Relaxed structures from a DFT study of Al(N(CH3)2)2F adsorbed on Al/Ru-terminated RuAl(110)

They can include metastable forms and reference structures, such as a clean host or a free molecule. Learned potentials proposed many of the starting structures, and made any amorphous part.

A slab (Al33C4FH12N2Ru32), relaxed in rev-vdW-DF2 with the first 32 atoms held:
84
Lattice="10.3674 0 0 -3.4558 9.7744 0 0 0 22.5" pbc="T T F"
Ru 0.864 1.222 6
Al 3.456 1.222 6
Ru 6.048 1.222 6
Al 8.639 1.222 6
Al 0 3.665 6
Ru 2.592 3.665 6
Al 5.184 3.665 6
Ru 7.776 3.665 6
Ru -0.864 6.109 6
Al 1.728 6.109 6
Ru 4.32 6.109 6
Al 6.912 6.109 6
Al -1.728 8.553 6
Ru 0.864 8.553 6
Al 3.456 8.553 6
Ru 6.048 8.553 6
Al 0 0 8.116
Ru 2.592 0 8.116
Al 5.184 0 8.116
Ru 7.776 0 8.116
Ru -0.864 2.444 8.116
Al 1.728 2.444 8.116
Ru 4.32 2.444 8.116
Al 6.912 2.444 8.116
Al -1.728 4.887 8.116
Ru 0.864 4.887 8.116
Al 3.456 4.887 8.116
Ru 6.048 4.887 8.116
Ru -2.592 7.331 8.116
Al 0 7.331 8.116
Ru 2.592 7.331 8.116
Al 5.184 7.331 8.116
Ru 0.876 1.216 10.209
Al 3.441 1.207 10.236
Ru 6.041 1.23 10.205
Al 8.639 1.222 10.203
Al -0.002 3.664 10.213
Ru 2.599 3.661 10.206
Al 5.183 3.666 10.215
Ru 7.766 3.669 10.205
Ru -0.873 6.116 10.207
Al 1.728 6.109 10.2
Ru 4.326 6.104 10.206
Al 6.921 6.128 10.236
Ru 6.057 8.543 10.209
Ru 0.854 8.559 10.207
Al 3.456 8.555 10.213
Al -1.732 8.555 10.298
Ru 7.774 0.022 12.294
Ru 4.32 2.437 12.298
Ru 9.482 2.438 12.294
Al 1.704 2.457 12.308
Al 6.896 2.455 12.342
Al -1.703 4.866 12.302
Ru 0.888 4.903 12.288
Al 3.477 4.872 12.337
Ru 6.054 4.889 12.298
Ru 2.584 7.303 12.288
Al 5.163 7.349 12.308
Al -0.033 7.354 12.276
Al -3.445 9.767 12.257
Al 1.756 9.758 12.302
Ru 2.639 0.055 12.522
Ru 7.739 7.268 12.522
Al -2.196 8.883 14.549
N -2.479 7.029 14.781
N -0.541 9.767 14.781
H -0.461 6.338 14.884
H 0.78 8.093 14.883
H 3.672 1.964 15.058
H -1.69 5.079 15.127
H 6.279 5.66 15.056
H 1.56 9.669 15.127
H 1.888 1.823 15.161
H 5.821 7.39 15.16
C -1.446 6.14 15.33
C 0.641 9.087 15.33
C 2.835 1.326 15.409
C 6.603 6.662 15.408
F -3.372 9.716 15.436
H -1.374 6.265 16.428
H 0.546 8.976 16.427
H 2.9 1.236 16.51
H 6.71 6.629 16.509

A slab (Al33C4FH12N2Ru32), relaxed in rev-vdW-DF2 with the first 32 atoms held:
84
Lattice="10.3674 0 0 -3.4558 9.7744 0 0 0 22.5" pbc="T T F"
Ru 0.864 1.222 6
Al 3.456 1.222 6
Ru 6.048 1.222 6
Al 8.639 1.222 6
Al 0 3.665 6
Ru 2.592 3.665 6
Al 5.184 3.665 6
Ru 7.776 3.665 6
Ru -0.864 6.109 6
Al 1.728 6.109 6
Ru 4.32 6.109 6
Al 6.912 6.109 6
Al -1.728 8.553 6
Ru 0.864 8.553 6
Al 3.456 8.553 6
Ru 6.048 8.553 6
Al 0 0 8.116
Ru 2.592 0 8.116
Al 5.184 0 8.116
Ru 7.776 0 8.116
Ru -0.864 2.444 8.116
Al 1.728 2.444 8.116
Ru 4.32 2.444 8.116
Al 6.912 2.444 8.116
Al -1.728 4.887 8.116
Ru 0.864 4.887 8.116
Al 3.456 4.887 8.116
Ru 6.048 4.887 8.116
Ru -2.592 7.331 8.116
Al 0 7.331 8.116
Ru 2.592 7.331 8.116
Al 5.184 7.331 8.116
Ru 0.878 1.21 10.209
Al 3.475 1.246 10.238
Ru 6.056 1.223 10.211
Al 8.651 1.23 10.196
Al 0 3.662 10.221
Ru 2.593 3.66 10.201
Ru 7.771 3.667 10.205
Ru -0.86 6.101 10.214
Al 1.73 6.118 10.229
Ru 4.333 6.109 10.201
Al 6.913 6.107 10.212
Al -1.732 8.538 10.217
Al 3.442 8.54 10.222
Ru 0.853 8.557 10.208
Ru 6.042 8.557 10.204
Al 5.174 3.653 10.27
Al 3.44 4.877 12.241
Ru 7.81 0.029 12.272
Ru 9.485 2.41 12.298
Al 1.717 2.468 12.295
Al 6.885 2.477 12.299
Ru 0.839 4.906 12.331
Al 8.639 4.861 12.337
Al -0.018 7.338 12.342
Ru 2.573 7.341 12.348
Ru 7.753 7.304 12.302
Al 5.157 7.352 12.316
Al -3.427 9.753 12.34
Ru -0.859 9.772 12.288
Al 1.756 9.76 12.304
Ru 6.036 4.937 12.359
Ru 4.3 2.397 12.526
H 1.385 4.817 14.246
H 3.06 6.903 14.29
Al 4.62 3.995 14.594
N 4.459 2.106 14.767
H 3.308 0.332 15.007
H 5.777 0.436 15.017
H 2.359 1.832 15.006
H 6.581 2.032 15.014
C 3.306 1.393 15.336
C 5.677 1.494 15.333
F 6.073 4.561 15.269
C 1.857 4.661 15.314
N 3.228 5.025 15.336
C 3.405 6.44 15.312
H 4.46 6.728 15.417
H 1.683 3.608 15.556
H 1.236 5.303 15.961
H 2.785 6.958 16.064
H 3.345 1.406 16.443
H 5.634 1.522 16.438

A slab (Al33C4FH12N2Ru32), relaxed in rev-vdW-DF2 with the first 32 atoms held:
84
Lattice="10.3674 0 0 -3.4558 9.7744 0 0 0 22.5" pbc="T T F"
Ru 0.864 1.222 6
Al 3.456 1.222 6
Ru 6.048 1.222 6
Al 8.639 1.222 6
Al 0 3.665 6
Ru 2.592 3.665 6
Al 5.184 3.665 6
Ru 7.776 3.665 6
Ru -0.864 6.109 6
Al 1.728 6.109 6
Ru 4.32 6.109 6
Al 6.912 6.109 6
Al -1.728 8.553 6
Ru 0.864 8.553 6
Al 3.456 8.553 6
Ru 6.048 8.553 6
Al 0 0 8.116
Ru 2.592 0 8.116
Al 5.184 0 8.116
Ru 7.776 0 8.116
Ru -0.864 2.444 8.116
Al 1.728 2.444 8.116
Ru 4.32 2.444 8.116
Al 6.912 2.444 8.116
Al -1.728 4.887 8.116
Ru 0.864 4.887 8.116
Al 3.456 4.887 8.116
Ru 6.048 4.887 8.116
Ru -2.592 7.331 8.116
Al 0 7.331 8.116
Ru 2.592 7.331 8.116
Al 5.184 7.331 8.116
Ru 0.867 1.23 10.205
Al 8.639 1.216 10.197
Al 0.002 3.677 10.202
Ru 2.592 3.67 10.201
Al 5.192 3.671 10.181
Ru 7.783 3.663 10.198
Ru -0.884 6.115 10.205
Al 1.71 6.11 10.205
Ru 4.308 6.108 10.208
Al 6.897 6.095 10.218
Ru 6.058 8.538 10.197
Al -1.707 8.572 10.231
Al 3.463 8.552 10.206
Al 3.445 1.205 10.259
Ru 6.034 1.21 10.254
Ru 0.881 8.579 10.256
Al 10.359 0.011 12.288
Al 1.755 2.45 12.299
Al 6.944 2.432 12.3
Ru -0.859 2.47 12.275
Ru 4.339 2.476 12.32
Ru 6.007 4.827 12.307
Ru 0.832 4.878 12.302
Al 3.42 4.88 12.347
Al 8.6 4.899 12.34
Al -0.002 7.333 12.283
Ru 2.613 7.3 12.278
Al 5.198 7.286 12.341
Ru 7.758 7.324 12.288
Ru 4.385 9.737 12.274
Al 5.243 0 12.538
Ru -0.936 9.752 12.488
Al 3.763 1.076 14.535
N 5.402 0.045 14.649
H 1.497 7.729 14.657
N -1.262 9.771 14.711
H 1.108 1.83 14.926
H 6.355 1.939 14.946
H -2.273 7.914 14.949
H 0.103 0.356 15.004
H 7.465 0.532 14.968
H -0.498 7.805 15.024
H 3.122 8.156 15.239
C 2.065 8.475 15.244
C 1.087 0.789 15.28
C 6.457 0.89 15.26
C -1.352 8.429 15.301
F 3.737 2.249 15.751
H 1.703 8.446 16.288
H 1.162 0.803 16.383
H 6.38 0.864 16.361
H -1.401 8.492 16.406

A slab (Al33C4FH12N2Ru32), relaxed in rev-vdW-DF2 with the first 32 atoms held:
84
Lattice="10.3674 0 0 -3.4558 9.7744 0 0 0 22.5" pbc="T T F"
Ru 0.864 1.222 6
Al 3.456 1.222 6
Ru 6.048 1.222 6
Al 8.639 1.222 6
Al 0 3.665 6
Ru 2.592 3.665 6
Al 5.184 3.665 6
Ru 7.776 3.665 6
Ru -0.864 6.109 6
Al 1.728 6.109 6
Ru 4.32 6.109 6
Al 6.912 6.109 6
Al -1.728 8.553 6
Ru 0.864 8.553 6
Al 3.456 8.553 6
Ru 6.048 8.553 6
Al 0 0 8.116
Ru 2.592 0 8.116
Al 5.184 0 8.116
Ru 7.776 0 8.116
Ru -0.864 2.444 8.116
Al 1.728 2.444 8.116
Ru 4.32 2.444 8.116
Al 6.912 2.444 8.116
Al -1.728 4.887 8.116
Ru 0.864 4.887 8.116
Al 3.456 4.887 8.116
Ru 6.048 4.887 8.116
Ru -2.592 7.331 8.116
Al 0 7.331 8.116
Ru 2.592 7.331 8.116
Al 5.184 7.331 8.116
Ru 0.853 1.22 10.204
Al 3.44 1.196 10.228
Ru 6.035 1.24 10.204
Al 8.627 1.215 10.198
Al 0.007 3.673 10.204
Ru 2.605 3.662 10.2
Al 5.191 3.686 10.215
Ru 7.782 3.658 10.198
Ru -0.86 6.124 10.245
Al 1.73 6.1 10.226
Ru 4.315 6.124 10.211
Al 6.907 6.098 10.184
Ru 0.85 8.532 10.248
Al 3.45 8.566 10.21
Ru 6.045 8.552 10.198
Al -1.714 8.571 10.264
Ru 7.779 0.035 12.296
Al 1.71 2.448 12.29
Ru 9.472 2.421 12.269
Ru 4.319 2.453 12.281
Al 6.883 2.475 12.34
Ru 0.909 4.825 12.306
Al -1.71 4.865 12.299
Al 3.498 4.877 12.34
Ru 6.088 4.937 12.306
Ru 2.66 7.311 12.304
Ru 7.771 7.298 12.327
Al 5.2 7.365 12.347
Al 6.917 9.74 12.291
Al 1.726 9.773 12.275
Ru 2.58 0.083 12.497
Al 0.035 7.311 12.463
H 0.621 5.071 14.446
H 2.302 7.025 14.443
Al -1.425 8.239 14.545
N 0.174 7.174 14.618
N 2.36 0.345 14.723
H 0.228 0.481 14.92
H -1.078 5.478 14.925
H 1.673 8.667 14.858
H 4.457 0.607 15.034
H 1.081 2.048 14.973
C -0.03 5.785 15.04
C 1.513 7.599 15.02
H 3.501 2.095 15.108
C 1.144 0.981 15.271
C 3.5 1.017 15.367
F -2.494 7.75 15.758
H 0.258 5.64 16.098
H 1.717 7.377 16.084
H 1.153 0.925 16.375
H 3.434 0.929 16.469
